Simulation summary

[r2SCAN+SOC] (100)-oriented D0a NbPt₃ surface, slab thickness = 4.6 Å: surface energy = 1.93 J/m²
[r2SCAN] Bi2TeO5 (Aem2), Al substituting for Te, 1 in 4: net spin moment of the cell = 1 μB, largest spin moment on one atom = 0.227 μB
[r2SCAN] AuSn (P4/mmm), (110) surface, 9.7 Å film: work function = 4.38 eV
[LDA] AsSeCl (P3m1): hole mass (harmonic mean over directions) = 0.781 m_e
[TASK] Ag2MnCr2S6 (C2/m): largest spin moment on one atom = 3.594 μB
[MS0] La₂PdAl₆, thin film exposing the (101̄0) face, roughly 10 angstroms thick, using the ordered phase's crystallographic axes, outermost aluminum atoms replaced by indium: work function = 3.27 eV
[HISS+SOC] (112̄0)-oriented Sc₄C₂SSe surface (No. 187), slab thickness = 5.2 Å: computed smallest direct gap = 1.426 eV
[PBEsol] (100)-oriented HfMoGe surface (No. 62), slab thickness = 13.9 Å: density of states within about 0.2 eV of the Fermi level = 0.527 states/eV per atom
[LDA] GeSi₄C₂ (No. 8), Al_{Si} (site 5 of 8), 1 in every 24 substituted: density of states within about 0.4 eV of the Fermi level = 0.194 states/eV per atom
[PET-MAD-S 1.6 (machine-learned potential)] CrSi2-type NbGe₂: volume = 16.1 Å³ per atom
[TASK] Mg₂SiO₄ (No. 36), Ta_{Mg} (4-fold site), 1 in every 12 substituted: net spin moment of the cell = 0.994 μB, largest spin moment on one atom = 0.795 μB
[vdW-DF3-opt1] (112̄0)-oriented Ti₄SiC₂As surface (No. 187), slab thickness = 6.2 Å: density of states within about 0.2 eV of the Fermi level = 0.601 states/eV per atom
[MACE-MPA-0+D3(BJ) (machine-learned potential)] SrTl₂O₂ (No. 166): volume = 22.2 Å³ per atom
[HSE06] CrVMoO₇ (No. 2), Ti_{Cr}, 1 in every 4 substituted: lattice constant a = 5.536 Å, lattice constant b = 6.672 Å, lattice constant c = 7.859 Å, mean distance from the doped site to its 6 nearest neighbours = 1.964 Å, change in volume per atom = 1.153 %
[HSE06] CsRbBi₂O₅ (No. 1) (remark: doubtful: it includes the strain energy of another functional's geometry): energy of mixing from Cs2Bi2O5 and Rb2Bi2O5 in the P1 structure = 9.359 meV/atom
[HSE06] Mg8Ag6Sn (R-3), (11-20) surface, 8.0 Å film: work function = 3.87 eV
[r2SCAN] (100)-oriented BeCd₄Te₅ surface (No. 44), slab thickness = 8.9 Å: surface energy = 0.25 J/m²
[rVV10] Ga₇AlSe₅S₃ (No. 156), neutral S_{Se} (site 5 of 5), vs. pure elements, 48 atoms/cell: formation energy = -0.41 eV
[HSE06] Lu₅Tl₃ (No. 193), neutral Tl_{Lu} (8-fold site), 32-atom cell, Tl-rich growth conditions (remark: doubtful: it includes the strain energy of another functional's geometry): formation energy = 0.64 eV
[SG4] CaInF6, (001) film, about 13 Å thick, with Br for the outermost F: computed band gap = 0.00 eV
[r2SCAN+SOC] (010)-oriented ScRh₆Ga₅ surface (No. 65), slab thickness = 12.8 Å: work function = 4.93 eV
[r2SCAN] Mn3Fe3Ga2 (Pmmm), neutral Fe vacancy (site 2 of 3), 32-atom cell: density of states within about 0.4 eV of the Fermi level = 0.612 states/eV per atom, spin polarisation near the Fermi level = -51.35 %, net spin moment of the cell = 67.91 μB, largest spin moment on one atom = 3.680 μB
[r2SCAN] TiIr2Co3Al2 (P-4m2), neutral Co vacancy (8-fold site), 32-atom cell: mean outward shift of the defect site's first shell of neighbours = 0.041 Å, largest shift of a host atom = 0.060 Å
[MS-PBEl] Ni₅AsTe₂, P_{As} in a sheet, 1 in every 4 substituted (remark: doubtful: it includes the strain energy of another functional's geometry): substitution energy = -0.47 eV